Calculated properties

When the (110) surface of Ga₂PSb (space group I4̄2d) (4.1 Å thick layer) is calculated with r²SCAN+D3(BJ), the E_surf is 0.66 J/m2. We ran r²SCAN+SOC on the (010) surface of CaPtSi (space group Pnma) (6.5 Å film) (remark: doubtful: it includes the strain energy of another functional's geometry) and found that its E_surf is 1.12 J/m2. We ran r²SCAN on the (100) surface of NaCuF3 (space group Pnma) (8.3 Å film) and found that its E_surf is 0.41 J/m2. We ran LDA on the (101̄0) surface of InGa₃Al₂N₆ (space group P31m) (14.5 Å thick layer) (remark: doubtful: it includes the strain energy of another functional's geometry) and found that its E_surf is 2.23 J/m2. We ran SevenNet-l3i5+D3(BJ) (machine-learned potential) on the (100) surface of Ga2AsSb (space group Pmn21) (10.4 Å film) and found that its E_surf is 0.71 J/m2. When the (010) surface of NbW₃Mo₆ (space group P2₁/m) (8.9 Å thick layer) is calculated with GGA-PBEsol, the E_surf is 3.20 J/m2. We ran LDA on the (001) surface of SrY₂F₈ (space group C2) (5.1 Å thick layer) (remark: doubtful: it includes the strain energy of another functional's geometry) and found that its E_surf is 0.73 J/m2. We ran HSE03 on the (11-20) surface of HfTaVC2 (space group R3m) (4.7 Å film) (remark: doubtful: it includes the strain energy of another functional's geometry) and found that its E_surf is 3.15 J/m2. We ran r²SCAN+D3(BJ) on the (010) surface of Cs₃NaTe₄ (space group Immm) (12.9 Å thick layer) (remark: doubtful: it includes the strain energy of another functional's geometry) and found that its E_surf is 0.35 J/m2. We ran r²SCAN on the (110) surface of chalcopyrite GaAlAs₂ (6.0 Å thick layer) and found that its E_surf is 0.84 J/m2. When the (001) surface of Cs₂MoO₂S₂ (space group C2/c) (4.4 Å thick layer) is calculated with SG4 (remark: doubtful: it includes the strain energy of another functional's geometry), the E_surf is 0.10 J/m2. When the (001) surface of Na₄UO₅ (space group I4/m) (4.6 Å thick layer) is calculated with N12, the E_surf is 0.46 J/m2. When the (100) surface of Nb₆Mo (space group C2/m) (10.2 Å thick layer) is calculated with HSE (remark: doubtful: it includes the strain energy of another functional's geometry), the E_surf is 2.50 J/m2. We ran HSE12 on the (10-11) surface of LaYO3 (space group P6/mmm) (12.1 Å film) (remark: doubtful: it includes the strain energy of another functional's geometry) and found that its E_surf is 0.75 J/m2. When the (112̄0) surface of FeCo₅Pd (space group R3m) (6.3 Å thick layer) is calculated with MACE-MPA-0 (machine-learned potential), the E_surf is 2.09 J/m2. When the (101̄0) surface of Sc₃AsS₂ (space group P3̄m1) (6.4 Å thick layer) is calculated with GGA-PBEsol, the E_surf is 1.43 J/m2. We ran MACE-MPA-0 (machine-learned potential) on the (100) surface of Nb₂Au (space group P4/nmm) (6.7 Å thick layer) and found that its E_surf is 1.88 J/m2. We ran PBEsol+SOC on the (100) surface of PrTiGe (space group P4/nmm) (4.0 Å thick layer) and found that its E_surf is 1.43 J/m2. When the (112̄0) surface of Rb₂K₂BeAs₂ (space group R3̄m) (11.4 Å thick layer) is calculated with HSE, the E_surf is 0.28 J/m2. We ran LDA on the (001) surface of CuTeSe (space group P2₁3) (9.4 Å thick layer) (remark: doubtful: it includes the strain energy of another functional's geometry) and found that its E_surf is 0.41 J/m2. When the (100) surface of Si₂CSn (space group Fmm2) (5.5 Å thick layer) is calculated with LDA (remark: doubtful: it includes the strain energy of another functional's geometry), the E_surf is 1.27 J/m2. When the (100) surface of Pb₄CdS₃Se₂ (space group I4mm) (8.4 Å thick layer) is calculated with GGA-PBEsol, the E_surf is 0.31 J/m2. We ran GGA-PBEsol on the (001) surface of PoSe₃ (space group Im3̄m) (8.8 Å thick layer) and found that its E_surf is 0.28 J/m2. When the (110) surface of Ru₂CuAl₃ (space group P4/mmm) (8.6 Å thick layer) is calculated with SOGGA (remark: doubtful: it includes the strain energy of another functional's geometry), the E_surf is 2.27 J/m2. When the (010) surface of NbPdSi (space group Pnma) (7.5 Å thick layer) is calculated with GGA-PBEsol, the E_surf is 2.60 J/m2. When the (100) surface of Mg₅Sc₃ (space group I4/mmm) (10.0 Å thick layer) is calculated with r²SCAN, the E_surf is 1.07 J/m2. We ran r²SCAN on the (100) surface of La5Ir2Zn5 (space group C2/m) (17.2 Å film) and found that its E_surf is 0.95 J/m2. We ran GGA-PBEsol on the (101) surface of Nb₄GaGe (space group P4/mcc) (10.0 Å thick layer) and found that its E_surf is 2.36 J/m2. When the (100) surface of Zn₄STe₃ (space group I4̄2m) (8.8 Å thick layer) is calculated with PET-MAD-S 1.6 (machine-learned potential), the E_surf is 0.76 J/m2. When the (112̄0) surface of Ir₃Co (space group R3̄m) (6.7 Å thick layer) is calculated with r²SCAN (remark: doubtful), the E_surf is 2.87 J/m2. We ran HSEsol on the (100) surface of Ba₂MgBi₂ (space group Cmc2₁) (5.0 Å thick layer) (remark: doubtful: it includes the strain energy of another functional's geometry) and found that its E_surf is 0.56 J/m2. We ran PET-OMat-S (machine-learned potential) on the (100) surface of YCoSi (space group P4/nmm) (7.8 Å thick layer) and found that its E_surf is 1.41 J/m2.